We ran r²SCAN on Cs2NaGaH6 in Fm-3m and found that its calculated band-gap energy is 1.59 eV.